DFT results

## tetragonal Sr₂Sb [I4/mmm]
r2SCAN+rVV10 results
elastic constant (C11): 56.0 GPa
elastic constant (C12): 12.4 GPa
elastic constant (C13): 15.9 GPa
elastic constant (C33): 85.1 GPa
elastic constant (C44): 19.7 GPa
elastic constant (C66): 26.1 GPa